The (Y_Al + Ca_Al) complex in wurtzite AlN (charge +1, spin 1, about Cs symmetry, nucleus: Al with 4 N at 1.85 to 1.95 Å, 1.95 Å from the atom with the most spin, mean of 2 alike) was studied in HSE06 hybrid DFT (remark: the isotropic part lacks core polarization), where its ²⁷Al isotropic hyperfine coupling constant equals -10.5 MHz and its ²⁷Al dipolar hyperfine coupling b (A∥ = a_iso + 2b) equals 0.46 MHz. Within r2SCAN on HSE06 geometries, Y on Al's site next to Zr on Al's site in α-Al2O3 (space group R-3c) (charge -1, spin 1, about C1 symmetry, nucleus: Al with 6 O at 1.84 to 2.02 Å, 3.55 Å from the atom with the most spin) (remark: the isotropic part lacks core polarization) is found to have a ²⁷Al isotropic hyperfine coupling constant of 10.6 MHz and a ²⁷Al dipolar hyperfine coupling b (A∥ = a_iso + 2b) of 0.64 MHz.